First-principles data

Formula & Symmetry & Case & Method & Remark & Result \\
\hline
CrTiHfN$_3$ & P3m1, #156 & - & PBEsol & not the ground state & a 3.065 Å; unit cell dimension c 7.152 Å; ρ 9.143 g/cc; ⟨d$_{NN}$⟩ 2.108 Å; shortest interatomic distance 2.046 Å \\
CdHg$_5$SeTe$_5$ & P1, #1 & - & PBEsol & - & a 4.560 Å; lattice parameter b 7.888 Å; unit cell dimension c 12.05 Å \\
BaTiSe$_3$ (barium titanium selenide) & P3m1, #156 & arsenic on the selenium site (9-fold site), As doping level: 5.56% & r2SCAN & - & a 4.569 Å; unit cell dimension c 7.529 Å; average distance from the impurity site to the 9 nearest atoms 3.058 Å; lattice volume change on a per-atom basis -0.090 % \\
LaGaAl & P6$_3$/mmc, #194 & silicon on the aluminum site, 1/8 substitution & r2SCAN & - & a 4.330 Å; unit cell dimension c 9.020 Å; average distance from the impurity site to the 3 nearest atoms 2.493 Å; lattice volume change on a per-atom basis -1.235 % \\